First-principles data

Task: estimate the DFT (r2SCAN) result for an O atom (bonded to 3 In and 1 Ga; 3.40 Å from the defect) at an O vacancy holding one H (charge +1; as H on metal; the missing O was bonded to 3 In and 1 Zn; nearest metals In at 1.9 Å, In at 2.2 Å, In at 2.3 Å, Ga at 3.5 Å and Zn at 3.5 Å) in amorphous multicomponent oxide with In, Ga and Zn cations in a mole ratio of 2:1:1 (remark: not checked against measurements; a learned potential made the glass; includes a lasting rearrangement of the glass; without the cell's charged background, about 0.2 eV higher per unit of positive charge; with the core hole its sign may differ).
Answer: initial-state O 1s core-level shift (CLS) from the mean O binding energy in the defect-free film 0.32 eV and initial-state O 1s core-level shift (CLS) from the same atom's binding energy in the pristine structure 0.11 eV

Task: estimate the DFT (r2SCAN) result for an O atom (bonded to 1 In, 2 Ga and 1 Zn; 3.67 Å from the defect) at an O vacancy holding two H (charge 0; as two H on metals; the missing O was bonded to 2 Ga and 1 Zn; nearest metals Ga at 1.9 Å, Zn at 2.1 Å, Ga at 2.5 Å, Ga at 3.1 Å and Zn at 3.4 Å) in amorphous InGaZnO4 (remark: not checked against measurements; a learned potential made the glass; with the core hole its sign may differ).
Answer: initial-state O 1s core-level shift (CLS) from the mean O binding energy in the defect-free film -0.08 eV and initial-state O 1s core-level shift (CLS) from the same atom's binding energy in the pristine structure -0.31 eV

Task: estimate the DFT (r2SCAN) result for an O atom (bonded to 3 Ga; 2.64 Å from the defect) at interstitial H (charge +1; as a hydroxyl; nearest metals Ga at 2.3 Å, Zn at 2.4 Å, Zn at 2.7 Å, Zn at 2.7 Å and Ga at 3.2 Å) in amorphous In-Ga-Zn oxide (In:Ga:Zn = 1:3:2) (remark: not checked against measurements; a learned potential made the glass; without the cell's charged background, about 0.2 eV higher per unit of positive charge; with the core hole its sign may differ).
Answer: initial-state O 1s core-level shift (CLS) from the mean O binding energy in the defect-free film 0.59 eV and initial-state O 1s core-level shift (CLS) from the same atom's binding energy in the pristine structure 0.23 eV

Task: estimate the DFT (r2SCAN) result for an O atom (bonded to 1 Ga and 3 Zn; 3.28 Å from the defect) at interstitial H (charge -1; as a hydroxyl; nearest metals Ga at 2.3 Å, Zn at 2.4 Å, Zn at 2.7 Å, Zn at 2.8 Å and In at 3.0 Å) in amorphous multicomponent oxide with In, Ga and Zn cations in a mole ratio of 1:3:6 (remark: not checked against measurements; a learned potential made the glass; metals trap two of the electrons, and in HSE06 such forms are almost never as stable as charge +1; without the cell's charged background, about 0.2 eV higher per unit of positive charge; with the core hole its sign may differ).
Answer: initial-state O 1s core-level shift (CLS) from the mean O binding energy in the defect-free film 0.66 eV and initial-state O 1s core-level shift (CLS) from the same atom's binding energy in the pristine structure 0.29 eV

Q: What does DFT (r2SCAN) give for an O atom (bonded to 2 In, 1 Ga and 1 Zn; 3.97 Å from the defect) at interstitial H (charge -1; as H on metal; nearest metals Ga at 1.7 Å, Ga at 1.8 Å, In at 2.7 Å, Zn at 3.0 Å and Ga at 3.3 Å) in amorphous multicomponent oxide with In, Ga and Zn cations in a mole ratio of 2:1:2 (remark: not checked against measurements; a learned potential made the glass; usually not the lowest form at this charge; without the cell's charged background, about 0.2 eV higher per unit of positive charge; with the core hole its sign may differ)?
A: The initial-state O 1s core-level shift (CLS) from the mean O binding energy in the defect-free film is 0.31 eV and the initial-state O 1s core-level shift (CLS) from the same atom's binding energy in the pristine structure is 0.07 eV.

Task: estimate the DFT (r2SCAN) result for an O atom (bonded to 2 In and 2 Zn; 3.43 Å from the defect) at an O vacancy (charge +2; the missing O was bonded to 2 In, 1 Ga and 1 Zn; nearest metals Zn at 2.1 Å, In at 2.4 Å, Ga at 2.5 Å, In at 2.7 Å and Zn at 3.3 Å) in amorphous multicomponent oxide with In, Ga and Zn cations in a mole ratio of 3:1:1 (remark: not checked against measurements; a learned potential made the glass; includes a lasting rearrangement of the glass; without the cell's charged background, about 0.2 eV higher per unit of positive charge; with the core hole its sign may differ).
Answer: initial-state O 1s core-level shift (CLS) from the mean O binding energy in the defect-free film -0.21 eV and initial-state O 1s core-level shift (CLS) from the same atom's binding energy in the pristine structure -0.07 eV

Task: estimate the DFT (r2SCAN) result for an O atom (bonded to 2 Ga and 2 Zn; 3.65 Å from the defect) at an O vacancy holding one H (charge -1; as H on metal; the missing O was bonded to 1 In, 2 Ga and 1 Zn; nearest metals Ga at 1.8 Å, In at 2.0 Å, In at 2.2 Å, Zn at 2.5 Å and In at 3.2 Å) in amorphous multicomponent oxide with In, Ga and Zn cations in a mole ratio of 1:2:1 (remark: not checked against measurements; a learned potential made the glass; the structure isn't a minimum in HSE06; metals trap two of the electrons, and in HSE06 such forms are almost never as stable as charge +1; without the cell's charged background, about 0.2 eV higher per unit of positive charge; with the core hole its sign may differ).
Answer: initial-state O 1s core-level shift (CLS) from the mean O binding energy in the defect-free film 0.19 eV and initial-state O 1s core-level shift (CLS) from the same atom's binding energy in the pristine structure -0.32 eV

Task: estimate the DFT (r2SCAN) result for an O atom (bonded to 2 In and 2 Ga; 2.74 Å from the defect) at interstitial H (charge -1; as a hydroxyl; nearest metals Ga at 2.5 Å, In at 2.6 Å, Ga at 2.6 Å, In at 2.8 Å and Ga at 2.9 Å) in amorphous In-Ga-O with In:Ga = 1:2 (remark: not checked against measurements; a learned potential made the glass; metals trap two of the electrons, and in HSE06 such forms are almost never as stable as charge +1; includes a lasting rearrangement of the glass; without the cell's charged background, about 0.2 eV higher per unit of positive charge; with the core hole its sign may differ).
Answer: initial-state O 1s core-level shift (CLS) from the mean O binding energy in the defect-free film -0.48 eV and initial-state O 1s core-level shift (CLS) from the same atom's binding energy in the pristine structure -0.13 eV

Q: What does DFT (r2SCAN) give for an O atom (bonded to 2 In and 2 Zn; 3.06 Å from the defect) at an O vacancy holding one H (charge +1; as H on metal; the missing O was bonded to 2 In and 2 Zn; nearest metals Zn at 2.0 Å, In at 2.3 Å, Zn at 2.4 Å, In at 2.5 Å and Zn at 2.9 Å) in amorphous multicomponent oxide with In, Ga and Zn cations in a mole ratio of 5:1:6 (remark: not checked against measurements; a learned potential made the glass; without the cell's charged background, about 0.2 eV higher per unit of positive charge; with the core hole its sign may differ)?
A: The initial-state O 1s core-level shift (CLS) from the mean O binding energy in the defect-free film is 0.29 eV and the initial-state O 1s core-level shift (CLS) from the same atom's binding energy in the pristine structure is 0.23 eV.

Task: estimate the DFT (r2SCAN) result for an O atom (bonded to 1 In and 3 Zn; 3.28 Å from the defect) at interstitial H (charge +1; as a hydroxyl; nearest metals Zn at 2.4 Å, Zn at 2.4 Å, Zn at 2.5 Å, Zn at 2.9 Å and Zn at 2.9 Å) in amorphous In-Zn-O with In:Zn = 1:3 (remark: not checked against measurements; a learned potential made the glass; without the cell's charged background, about 0.2 eV higher per unit of positive charge; with the core hole its sign may differ).
Answer: initial-state O 1s core-level shift (CLS) from the mean O binding energy in the defect-free film 0.47 eV and initial-state O 1s core-level shift (CLS) from the same atom's binding energy in the pristine structure 0.05 eV

Q: What does DFT (r2SCAN) give for an O atom (bonded to 2 In and 2 Zn; to 1 In and 3 Zn without the defect; 3.61 Å from the defect) at an O vacancy holding one H (charge -1; as H on metal; the missing O was bonded to 1 In and 3 Zn; nearest metals Zn at 1.6 Å, Zn at 1.8 Å, In at 2.0 Å, Zn at 2.1 Å and Zn at 3.5 Å) in amorphous multicomponent oxide with In, Ga and Zn cations in a mole ratio of 1:1:4 (remark: not checked against measurements; a learned potential made the glass; it may ionize in a larger cell; metals trap two of the electrons, and in HSE06 such forms are almost never as stable as charge +1; without the cell's charged background, about 0.2 eV higher per unit of positive charge; with the core hole its sign may differ)?
A: The initial-state O 1s core-level shift (CLS) from the mean O binding energy in the defect-free film is -0.33 eV and the initial-state O 1s core-level shift (CLS) from the same atom's binding energy in the pristine structure is -0.39 eV.

Q: What does DFT (r2SCAN) give for an O atom (bonded to 2 Ga; to 3 Ga without the defect; 3.74 Å from the defect) at interstitial H (charge -1; as a hydroxyl; nearest metals Ga at 2.4 Å, Ga at 2.4 Å, Ga at 2.8 Å, Ga at 3.0 Å and Ga at 3.3 Å) in amorphous Ga2O3 (remark: not checked against measurements; a learned potential made the glass; metals trap two of the electrons, and in HSE06 such forms are almost never as stable as charge +1; includes a lasting rearrangement of the glass; without the cell's charged background, about 0.2 eV higher per unit of positive charge; with the core hole its sign may differ)?
A: The initial-state O 1s core-level shift (CLS) from the mean O binding energy in the defect-free film is -0.45 eV and the initial-state O 1s core-level shift (CLS) from the same atom's binding energy in the pristine structure is -0.88 eV.

Q: What does DFT (r2SCAN) give for an O atom (bonded to 2 Ga and 2 Zn; 3.34 Å from the defect) at interstitial H (charge -1; as H on metal; nearest metals Zn at 1.7 Å, In at 1.9 Å, Zn at 2.3 Å, Zn at 2.9 Å and Ga at 3.1 Å) in amorphous In-Ga-Zn oxide (In:Ga:Zn = 1:1:2) (remark: not checked against measurements; a learned potential made the glass; usually not the lowest form at this charge; includes a lasting rearrangement of the glass; without the cell's charged background, about 0.2 eV higher per unit of positive charge; with the core hole its sign may differ)?
A: The initial-state O 1s core-level shift (CLS) from the mean O binding energy in the defect-free film is 0.43 eV and the initial-state O 1s core-level shift (CLS) from the same atom's binding energy in the pristine structure is 0.13 eV.

Q: What does DFT (r2SCAN) give for an O atom (bonded to 3 In; 3.19 Å from the defect) at interstitial H (charge -1; as a hydroxyl; nearest metals In at 2.6 Å, In at 2.7 Å, In at 2.8 Å, In at 2.8 Å and Zn at 3.1 Å) in amorphous multicomponent oxide with In, Ga and Zn cations in a mole ratio of 4:2:3 (remark: not checked against measurements; a learned potential made the glass; it may ionize in a larger cell; metals trap two of the electrons, and in HSE06 such forms are almost never as stable as charge +1; includes a lasting rearrangement of the glass; without the cell's charged background, about 0.2 eV higher per unit of positive charge; with the core hole its sign may differ)?
A: The initial-state O 1s core-level shift (CLS) from the mean O binding energy in the defect-free film is -0.57 eV and the initial-state O 1s core-level shift (CLS) from the same atom's binding energy in the pristine structure is -0.10 eV.

Task: estimate the DFT (r2SCAN) result for an O atom (bonded to 2 Ga and 1 Zn; 3.39 Å from the defect) at interstitial H (charge -1; as H on metal; nearest metals Zn at 1.6 Å, Zn at 1.8 Å, Zn at 2.8 Å, Zn at 3.2 Å and Ga at 3.3 Å) in amorphous Ga-Zn oxide (Ga:Zn = 1:2) (remark: not checked against measurements; a learned potential made the glass; usually not the lowest form at this charge; includes a lasting rearrangement of the glass; without the cell's charged background, about 0.2 eV higher per unit of positive charge; with the core hole its sign may differ).
Answer: initial-state O 1s core-level shift (CLS) from the mean O binding energy in the defect-free film 0.17 eV and initial-state O 1s core-level shift (CLS) from the same atom's binding energy in the pristine structure -0.36 eV

Task: estimate the DFT (r2SCAN) result for an O atom (bonded to 1 In and 3 Zn; 3.94 Å from the defect) at an O vacancy (charge +2; the missing O was bonded to 3 In and 2 Zn; nearest metals Zn at 2.2 Å, In at 2.4 Å, In at 2.4 Å, Zn at 2.4 Å and In at 2.6 Å) in amorphous In-Zn-O with In:Zn = 1:2 (remark: not checked against measurements; a learned potential made the glass; without the cell's charged background, about 0.2 eV higher per unit of positive charge; with the core hole its sign may differ).
Answer: initial-state O 1s core-level shift (CLS) from the mean O binding energy in the defect-free film 0.37 eV and initial-state O 1s core-level shift (CLS) from the same atom's binding energy in the pristine structure 0.18 eV

Q: What does DFT (r2SCAN) give for an O atom (neighbours Ga at 1.88 Å (which has 4 O), Ga at 1.90 Å (4 O), In at 2.13 Å (5 O); 2.63 Å from the defect) at interstitial H (charge -1; as H on metal; nearest metals In at 1.9 Å, Ga at 2.4 Å, In at 2.6 Å, Ga at 2.9 Å and In at 3.0 Å) in amorphous In-Ga-O with In:Ga = 2:1 (remark: not checked against measurements; a learned potential made the glass; usually not the lowest form at this charge; without the cell's charged background, about 0.2 eV higher per unit of positive charge; with the core hole its sign may differ)?
A: The initial-state O 1s core-level shift (CLS) from the mean O binding energy in the defect-free film is 0.00 eV and the initial-state O 1s core-level shift (CLS) from the same atom's binding energy in the pristine structure is -0.37 eV.

Task: estimate the DFT (r2SCAN) result for an O atom (bonded to 4 In; 2.96 Å from the defect) at an O vacancy holding one H (charge +1; as H on metal; the missing O was bonded to 3 In; nearest metals In at 2.0 Å, In at 2.1 Å, In at 2.2 Å, In at 3.7 Å and In at 3.7 Å) in amorphous In-Ga oxide (In:Ga = 3:1) (remark: not checked against measurements; a learned potential made the glass; without the cell's charged background, about 0.2 eV higher per unit of positive charge; with the core hole its sign may differ).
Answer: initial-state O 1s core-level shift (CLS) from the mean O binding energy in the defect-free film 0.15 eV and initial-state O 1s core-level shift (CLS) from the same atom's binding energy in the pristine structure 0.23 eV

Task: estimate the DFT (r2SCAN) result for an O atom (bonded to 4 In; 3.17 Å from the defect) at an O vacancy holding one H (charge +1; as H on metal; the missing O was bonded to 3 In; nearest metals In at 2.0 Å, In at 2.2 Å, In at 2.5 Å, In at 3.2 Å and In at 3.7 Å) in amorphous In2O3 (remark: not checked against measurements; a learned potential made the glass; without the cell's charged background, about 0.2 eV higher per unit of positive charge; with the core hole its sign may differ).
Answer: initial-state O 1s core-level shift (CLS) from the mean O binding energy in the defect-free film 0.27 eV and initial-state O 1s core-level shift (CLS) from the same atom's binding energy in the pristine structure 0.03 eV